Calculated properties

When MoCoNi₂ (Cmcm, no. 63) is calculated with PBEsol, the elastic Debye temperature is 482.7 K. When SrAs₂S₆ (P-31m, no. 162) is calculated with PET-OMAD-S (machine-learned potential), the volume is 23.1 Å³/atom. We ran r2SCAN on YRuSn₂ (001) (Cmcm, no. 63) (slab thickness = 3.7 Å) and found that its surface energy is 1.28 J/m2. We ran r2SCAN on tetragonal Heusler FeRh₂Sn (100) (slab thickness = 8.2 Å) and found that its surface energy is 1.86 J/m2. We ran OFR2 on Nb₈Pd (001) (Fmmm, no. 69) (slab thickness = 20.6 Å) (remark: doubtful: it includes the strain energy of another functional's geometry) and found that its surface energy is 2.55 J/m2. When BaPbHf₂O₆ (Imm2, no. 44) is calculated with LDA, the formation energy is -3.44 eV/atom. We ran HSE06 on ordered GaP₀.₆Sb₀.₄ (Imm2, no. 44) and found that its calculated widest gap near the Fermi level is 0.921 eV and its calculated gap between filled and empty levels is 0.921 eV. We ran PBEsol on a neutral vacancy on the Zn sublattice (VZn) (site 1 of 3) in La₂AgZn₄Ge₃ (P-4m2, no. 115) (calculated in a cell of 30 atoms) and found that its density of states within about 0.4 eV of the Fermi level is 0.338 states/eV per atom.